First-principles data

[RPBE ΔSCF on r2SCAN+rVV10 geometries] uncovered (110) face of tungsten, Hf atom (in C6H18HfN3; bonded to 3 N, and to 2 W of the surface) of the adsorbed product of the step Hf(NMe2)4 → Hf(NMe2)3* + NMe2*, surface coverage 0.88 nm⁻² (remark: its lab check passed, but had no case like this; its calibration, in a metal, may not carry over; the product may have lower forms; less sure for a transition metal in a compound): Hf 4f7/2 BE (vs. E_F, one-point calibration to experiment) = 14.79 eV
[CCSD(T)//PBE0-D3(BJ)] the gas-phase reaction SnCl3(hmds) → SnCl3 + hmds, hmds: bis(trimethylsilyl)amido (remark: not checked against measurements): bond dissociation energy at 298 K (as an enthalpy) = 341.2 kJ mol⁻¹
[ωB97M-V/SMD//B3LYP-D4] first Si-N cleavage intermediate (silicon nitride cluster model Si(NHSiH3)F2-NHSiH3, etching species HF2⁻, aqueous), 3 further explicit waters, etchant at 1 mol/L, associative path; at this point: adduct: Si–N(leaving group) Wiberg bond index = 0.71, IAO partial charge of the central Si = 1.89 e, IAO-derived partial atomic charge on the N being displaced = -1.17 e
[PBEsol ΔSCF on r2SCAN+rVV10 geometries] clean RuAl(110), N atom (bonded to 2 C and Si, and to Ru of the surface) of intact adsorbed SiMe3(NMe2), surface coverage 1.00 nm⁻² (remark: its lab check passed, but had no case like this): N 1s BE (vs. E_F, one-point calibration to experiment) = 399.45 eV
[r2SCAN+rVV10//rev-vdW-DF2] 1,3-CHD/Ru(10-11), chd: 1,3-cyclohexadiene (remark: the same calculation in rev-vdW-DF2 missed its lab check on binding energies; some starts fell apart, so it may be short-lived): Gibbs free energy change on adsorption (harmonic) at 200 °C and 10 Pa = -1.84 eV, Gibbs free energy change on adsorption (harmonic) at 300 °C and 10 Pa = -1.55 eV, Gibbs free energy change on adsorption (harmonic) at 400 °C and 10 Pa = -1.26 eV
[harmonic transition-state theory on RPBE//rev-vdW-DF2] the reaction OH* → H* + O* on Al/Sc-terminated Al3Sc(111): 200 °C forward rate constant, log10(k/s⁻¹) = 4.6, 300 °C forward rate constant, log10(k/s⁻¹) = 6.1, 400 °C forward rate constant, log10(k/s⁻¹) = 7.1, common logarithm of the rate constant of the back reaction in s⁻¹ per site, at 300 °C and unit coverages = -3.4
[PBE0-D3(BJ)/SMD//B3LYP-D4] aqueous cleavage of the Ga-O bond of Ga(OH)2(H2O)-OSi(OH)3 (a cluster model of a silicate of Ga) by acid hydrolysis with H3O⁺, hydrolysis reaction, 3 additional explicit waters, etchant concentration 1 mol/L (remark: this method missed its lab check; the change with temperature is unreliable; the metal has fewer neighbors than in many solids, so may react far more easily than its film; the metal may hold too few waters; ωB97M-V's barriers on metals are below measured ones; forms with a further bridge, which can be much lower, were left out): log10 of the per-bond transition state theory rate in s⁻¹ at 80 °C in 1 M etchant = 7.7, log10 of the per-bond transition state theory rate in s⁻¹ at 160 °C in 1 M etchant = 6.8
[harmonic transition-state theory on optB88-vdW//rev-vdW-DF2] bond scission of adsorbed CH3OH that gives CH3* and OH* on the Si-terminated (111) surface of CoSi2 (remark: the same calculation in rev-vdW-DF2 missed its lab check on barriers): 200 °C forward rate constant, log10(k/s⁻¹) = 4.3, 300 °C forward rate constant, log10(k/s⁻¹) = 6.0, 400 °C forward rate constant, log10(k/s⁻¹) = 7.3, common logarithm of the rate constant of the back reaction in s⁻¹ per site, at 300 °C and unit coverages = -6.0, log10 of the fraction of gas-phase collisions with the surface that lead to reaction at 300 °C = -5.6